First-principles data

C1 Cd2 F2 N2 (space group P2/m)
functional: DFT-PBEsol
E_form: -0.86 eV/atom

Ca1 In2 Te4 (space group I422)
functional: DFT-r2SCAN
mass density: 5.34 g/cm³
formation energy with respect to competing phases: 70 meV atom⁻¹
cohesive energy E_c: 3.08 eV/atom